crystal, symmetry, case, method, result
MnCr2Se4, "C2/m, #12", at T = 600 K, r2SCAN meta-GGA, "lattice component of thermal conductivity (κ_l) 2.1 W/mK; isotope-pure lattice thermal conductivity (LTC) 2.1 W/mK; κ_L at 100 nm grain size 1.8 W/mK; lattice thermal diffusivity 1.0 mm²/s; C_V per unit volume 1.99 MJ/(m³ K); anharmonic linewidth/frequency (heat-capacity-weighted, %) 3.2"
double perovskite Ca2InNbO6, -, at T = 300 K, r2SCAN meta-GGA, phononic part of the thermal conductivity for heat flow along the crystallographic a axis 4.5 W/mK; lattice thermal conductivity along the b axis 4.4 W/mK; c-axis lattice thermal conductivity 4.9 W/mK
MgZnCoF6, "P-31c, #163", at T = 300 K, r²SCAN+U, "lattice component of thermal conductivity (κ_l) 6.8 W/mK; isotope-pure lattice thermal conductivity (LTC) 6.8 W/mK; κ_L at 100 nm grain size 5.0 W/mK; lattice thermal diffusivity 2.1 mm²/s; C_V per unit volume 3.15 MJ/(m³ K); anharmonic linewidth/frequency (heat-capacity-weighted, %) 2.2"
CuTaO3, "C2/m, #12", at T = 300 K, r2SCAN meta-GGA, phononic part of the thermal conductivity for heat flow along the crystallographic a axis 3.6 W/mK; lattice thermal conductivity along the b axis 2.6 W/mK; c-axis lattice thermal conductivity 3.4 W/mK
BaSrTa2O7, "Immm, #71", at T = 300 K, r2SCAN meta-GGA, phononic part of the thermal conductivity for heat flow along the crystallographic a axis 6.0 W/mK; lattice thermal conductivity along the b axis 4.9 W/mK; c-axis lattice thermal conductivity 1.9 W/mK
CuAlF6, "R-3, #148", at T = 600 K, r2SCAN meta-GGA, phononic part of the thermal conductivity for heat flow along the crystallographic a axis 6.6 W/mK; lattice thermal conductivity along the b axis 6.6 W/mK; c-axis lattice thermal conductivity 9.3 W/mK
MnGa2O4, "I-4, #82", at T = 300 K, r²SCAN+U, "lattice component of thermal conductivity (κ_l) 15 W/mK; isotope-pure lattice thermal conductivity (LTC) 15 W/mK; κ_L at 100 nm grain size 8.4 W/mK; lattice thermal diffusivity 6.6 mm²/s; C_V per unit volume 2.31 MJ/(m³ K); anharmonic linewidth/frequency (heat-capacity-weighted, %) 1.0"
Na3Y2ScSe6, "C2/m, #12", at T = 300 K, r²SCAN+rVV10, phononic part of the thermal conductivity for heat flow along the crystallographic a axis 4.5 W/mK; lattice thermal conductivity along the b axis 4.0 W/mK; c-axis lattice thermal conductivity 2.1 W/mK